Simulation summary

gaseous CuCl, 10 Pa in 100 Pa of N2 by unimolecular rate theory on r²SCAN-D4//PBE0-D3(BJ) (remark: the same calculation in ωB97M-V missed its lab check on main-group rates; the vapour is mostly oligomers, which may decompose faster; faster routes may be missing) => upper-limit log10 rate (s⁻¹) of monomer-mediated one-step unimolecular decomposition, all channels, at 100 °C -65.8, upper-limit log10 rate (s⁻¹) of monomer-mediated one-step unimolecular decomposition, all channels, at 200 °C -48.6, upper-limit log10 rate (s⁻¹) of monomer-mediated one-step unimolecular decomposition, all channels, at 300 °C -37.5, upper-limit log10 rate (s⁻¹) of monomer-mediated one-step unimolecular decomposition, all channels, at 400 °C -29.8
gaseous RuF5, 10 Pa mixed with 100 Pa of N₂ by unimolecular rate theory on r²SCAN-D4//PBE0-D3(BJ) (remark: the same calculation in ωB97M-V missed its lab check on main-group rates; the vapour is mostly oligomers, which may decompose faster; faster routes may be missing) => upper-limit log10 rate (s⁻¹) of monomer-mediated one-step unimolecular decomposition, all channels, at 100 °C -30.4, upper-limit log10 rate (s⁻¹) of monomer-mediated one-step unimolecular decomposition, all channels, at 200 °C -18.8, upper-limit log10 rate (s⁻¹) of monomer-mediated one-step unimolecular decomposition, all channels, at 300 °C -11.4, upper-limit log10 rate (s⁻¹) of monomer-mediated one-step unimolecular decomposition, all channels, at 400 °C -6.5, temperature at which an upper bound on the total one-step unimolecular decomposition rate by way of monomers reaches 0.01 s⁻¹ 590 °C
gaseous RhCl3, 10 Pa mixed with 100 Pa of N₂ by unimolecular rate theory on r²SCAN-D4//PBE0-D3(BJ) (remark: the same calculation in ωB97M-V missed its lab check on main-group rates; the vapour is mostly oligomers, which may decompose faster; faster routes may be missing; the fastest channel needs a change of spin, so may be far slower; a ground state's spin is unsure) => upper-limit log10 rate (s⁻¹) of monomer-mediated one-step unimolecular decomposition, all channels, at 100 °C -24.5, upper-limit log10 rate (s⁻¹) of monomer-mediated one-step unimolecular decomposition, all channels, at 200 °C -15.5, upper-limit log10 rate (s⁻¹) of monomer-mediated one-step unimolecular decomposition, all channels, at 300 °C -9.7, upper-limit log10 rate (s⁻¹) of monomer-mediated one-step unimolecular decomposition, all channels, at 400 °C -5.8, temperature at which an upper bound on the total one-step unimolecular decomposition rate by way of monomers reaches 0.01 s⁻¹ 595 °C
gaseous Sc(N(CH3)2)3, 10 Pa mixed with 100 Pa of N₂ by unimolecular rate theory on CCSD(T)//PBE0-D3(BJ) (remark: the same calculation in ωB97M-V missed its lab check on main-group rates; the vapour is mostly oligomers, which may decompose faster; faster routes may be missing) => upper-limit log10 rate (s⁻¹) of monomer-mediated one-step unimolecular decomposition, all channels, at 100 °C -19.5, upper-limit log10 rate (s⁻¹) of monomer-mediated one-step unimolecular decomposition, all channels, at 200 °C -9.9, upper-limit log10 rate (s⁻¹) of monomer-mediated one-step unimolecular decomposition, all channels, at 300 °C -3.6, upper-limit log10 rate (s⁻¹) of monomer-mediated one-step unimolecular decomposition, all channels, at 400 °C 0.8, temperature at which an upper bound on the total one-step unimolecular decomposition rate by way of monomers reaches 0.01 s⁻¹ 335 °C